{"compound": "Zr2Co3Sn2", "space_group": "P-4m2", "method": "DFT-r2SCAN", "remark": "the magnetic order is undecided", "maximum on-site magnetic moment [μ_B]": 1.48, "magnetisation μ_0M [T]": 0.00, "abs(P(E_F)) [%]": 0.00, "energy of the lowest non-ferromagnetic order relative to the ferromagnetic state [meV per magnetic atom]": -1}
{"compound": "KSbO3-type KBiO3", "method": "DFT-HSE06", "V/N [A^3/atom]": 17}
{"compound": "Y13Hf16N30", "space_group": "P-3m1", "method": "DFT-r2SCAN", "formation energy per atom [eV atom⁻¹]": -2.0}
{"compound": "Sc6SeO12", "space_group": "R-3", "method": "DFT-r2SCAN", "V/N [A^3/atom]": 11}
{"compound": "AlTaN2", "space_group": "P63/mmc", "method": "the RPA on formation and cohesion (on r²SCAN's orbitals)", "RPA formation energy [eV atom⁻¹]": -1.34, "E_coh (RPA) [eV atom⁻¹]": 6.55}
{"compound": "ThZr2N4", "space_group": "Pnma", "method": "DFT-HSE06", "theoretical band-gap energy (incl. SOC) [eV]": 1.19, "energy relative to the most stable decomposition products [meV/atom]": 27}
{"compound": "SrSc8Mg23 (100)", "space_group": "P4/mmm", "method": "DFT-r2SCAN", "surface energy [J/m²]": 0.9}
{"compound": "Sr3SiO5", "space_group": "I4/mcm", "method": "DFT-r2SCAN", "clamped-ion permittivity ε_∞ computed with the r2SCAN functional": 3.26}
{"compound": "ZnPtV2O8", "space_group": "C2/m", "method": "r²SCAN+U", "V/N [A^3/atom]": 12}
{"compound": "Gd(OH)Se", "space_group": "P21/m", "system": "neutral v_Gd, Gd-rich", "method": "DFT-r2SCAN", "E_form [eV]": 8.4}
{"compound": "MgZr3N4", "space_group": "Pm-3m", "system": "face: (5 1 1)", "method": "DFT-r2SCAN", "area fraction of {511} facets in the Wulff shape [%]": 0.0}
{"compound": "Ag3AuRu2(SO4)6", "space_group": "P-1", "method": "DFT-r2SCAN", "theoretical energy band gap [eV]": 0.0}
{"compound": "La2AlCrO6", "space_group": "R-3", "method": "r²SCAN+U", "V/N [A^3/atom]": 11}
{"compound": "Sr3SnTe4", "space_group": "Cmmm", "method": "DFT-HSE06", "theoretical energy band gap [eV]": 2.4}
{"compound": "TlCaVO4", "space_group": "Pnma", "method": "DFT-r2SCAN", "theoretical direct band gap [eV]": 3.20}
{"compound": "Ga2S3", "space_group": "Imm2", "lab value": "Ga2S3 (Cc): band gap 2.8 eV", "method": "an optimally tuned hybrid with spin-orbit coupling", "theoretical energy band gap [eV]": 3.1}
{"compound": "Sr4Hf5N9", "space_group": "P21/m", "method": "DFT-r2SCAN", "shear modulus [GPa]": 118, "E-modulus [GPa]": 283}
{"compound": "Fe2Al3Si", "space_group": "Fd-3m", "method": "DFT-r2SCAN", "maximum on-site magnetic moment [μ_B]": 1.27, "magnetisation μ_0M [T]": 0.00, "abs(P(E_F)) [%]": 0.00, "energy of the lowest non-ferromagnetic order relative to the ferromagnetic state [meV per magnetic atom]": -39}
{"compound": "La2Th (001)", "space_group": "Immm", "method": "r²SCAN+rVV10", "electron work function [eV]": 3.0}
{"compound": "Sc2GeSe4 (111)", "space_group": "Fd-3m", "method": "DFT-r2SCAN", "adsorption energy of the undissociated H2 molecule with the r²SCAN meta-GGA [eV]": -0.24}
{"compound": "Sr15LaTa7TcO24N8", "space_group": "P1", "method": "r²SCANh", "formation energy per atom [eV atom⁻¹]": -2.7}
{"compound": "ordered Hf0.5Ti2.5C2N (01-14)", "space_group": "P3m1", "method": "DFT-r2SCAN", "remark": "on the first side of (01−14), N next to Hf, H to C", "adsorption energy ΔE_ads of NH3 dissociated into neighboring fragments, calculated with r2SCAN [eV]": -1.01}
{"compound": "Chevrel-phase UMo6S8", "method": "DFT-r2SCAN", "maximum on-site magnetic moment [μ_B]": 2.40, "magnetisation μ_0M [T]": 0.00, "abs(P(E_F)) [%]": 0.00, "energy of the lowest non-ferromagnetic order relative to the ferromagnetic state [meV per magnetic atom]": -6}
{"compound": "RhSiTe", "space_group": "P21/c", "method": "r²SCAN+rVV10", "D_calc [g/cm3]": 7.49, "energy relative to the most stable decomposition products [meV/atom]": 10, "energy of cohesion [eV atom⁻¹]": 4.92}